With PET-MAD-S 1.6 (machine-learned potential), we obtain for substitutional Na on the Mg site (NaMg) (site 2 of 3) in trigonal Cd3 Mg3 Se2 Te4 (space group P3m1, no. 156) (sublattice concentration 1/9) a substitution energy of 1.1 eV.

With DFT (r2SCAN), we obtain for the (11-20) surface of Hf2CoCuGe2 (space group P3m1) (4.1 Å film) an E_surf of 1.9 J m⁻².

With mBEEF, we obtain for the (010) face of monoclinic sodium zirconium selenide Na2ZrSe3 (space group C2/m, no. 12) (film 12.0 angstroms in thickness) an IP of 6.1 eV.

With DFT (r2SCAN), we obtain for substitutional Co on the Cu site (CoCu) in rhombohedral intermetallic Ca2Pt3Cu (space group R-3m, no. 166) (sublattice concentration 1/4) a lattice parameter a of 5.481 Å, a unit-cell parameter c of 12.46 Å, an average bond length at the dopant site (6 nearest neighbors) of 2.594 Å and a lattice volume change on a per-atom basis of -0.017 %.

With hybrid DFT (HSE06), we obtain for substitutional B on the O site (BO) (site 1 of 3) in gamma-Ti3O5 (space group C2/c, no. 15) (sublattice concentration 1/20) (remark: doubtful: the cell isn't fully relaxed) a substitution energy of 6.5 eV.

With MACE-MPA-0+D3(BJ) (machine-learned potential), we obtain for monoclinic barium strontium hafnium sulfide BaSrHfS4 (space group P21/m, no. 11) an atomic volume of 28 Å3/atom.

Calculations on orthorhombic barium zinc oxide BaZn2O3 (space group Immm, no. 71) with hybrid DFT (HSE06) yield a computed largest spacing between adjacent energy levels near the Fermi level of 3.145 eV and a computed E_LUMO − E_HOMO of 3.145 eV.

Calculations on a neutral C-site vacancy (VC) (next to 6 Hf) in rhombohedral titanium hafnium niobium carbide TiHf2NbC4 (space group R3m, no. 160) (32-atom cell, chemical potentials of the pure elements) with PET-OMat-S (machine-learned potential) yield a formation energy of 1.3 eV.

Calculations on a slab model of the (100) surface of Ge2 La1 Pd1 Si1 (about 11 Å thick, orientation given in the ordered crystal's axes, with yttrium in place of the outermost lanthanum) with DFT (r2SCAN) yield a density of electronic states g(E) within roughly 0.2 eV on either side of the Fermi level of 0.285 states/eV per atom.

With HLE17, we obtain for substitutional Os on the Fe site (OsFe) (site 2 of 3) in tetragonal iron gallium silicide Fe6GaSi (space group P4/mmm, no. 123) (8.33% Os-doped) a density of electronic states g(E) within roughly 0.4 eV on either side of the Fermi level of 0.779 states/eV per atom, a degree of spin polarisation around EF of -58.54 %, a net magnetic moment of the simulation cell (spin only) of 27.42 μB and a largest local spin magnetic moment μ_spin of 2.599 μB.

Calculations on the (010) face of monoclinic C1 Mn2 Sc1 Si2 Y1 (space group Cm, no. 8) (film 9.2 angstroms in thickness) with DFT (r2SCAN) yield a mean nearest-neighbour distance of 2.151 Å, a slab thickness d between the centres of the outermost atoms of 7.638 Å and a shortest interatomic distance of 1.824 Å.

Calculations on a neutral S-on-Pb antisite (site 2 of 3) in Pb3SnSSe3 (space group P1) (32-atom cell, from the pure elements) with MACE-MPA-0 (machine-learned potential) yield a formation energy of 2.1 eV.

With DFT-PBEsol, we obtain for neutral interstitial O (O_{i}) in monoclinic intermetallic MgPt5Ag2 (space group C2/m, no. 12) (32-atom cell, chemical potentials of the pure elements) a formation energy of 1.1 eV.

With DFT (r2SCAN), we obtain for substitutional Pd on the Ru site (PdRu) in orthorhombic intermetallic Ta2RuCo5 (space group Cmmm, no. 65) (sublattice concentration 1/4) a density of electronic states g(E) within roughly 0.4 eV on either side of the Fermi level of 0.885 states/eV per atom.

With DFT-PBEsol, we obtain for substitutional K on the Ba site (KBa) in tetragonal barium copper germanide BaCuGe3 (space group I4mm, no. 107) (sublattice concentration 1/5) a density of electronic states g(E) within roughly 0.4 eV on either side of the Fermi level of 0.269 states/eV per atom.

With DFT-PBEsol, we obtain for the (010) face of orthorhombic intermetallic MnFe2Ga (space group Immm, no. 71) (film 8.0 angstroms in thickness) a mean nearest-neighbour distance of 2.411 Å, a slab thickness d between the centres of the outermost atoms of 6.467 Å and a shortest interatomic distance of 2.345 Å.